Formula, Space group, Method, Lowest zone-center optical phonon frequency (negative if imaginary) [cm⁻¹]
TaHfS3Se, P3m1, r2SCAN+rVV10, 24.23
TaNiCu, P-6m2, MACE-MPA-0 (machine-learned potential), 89.33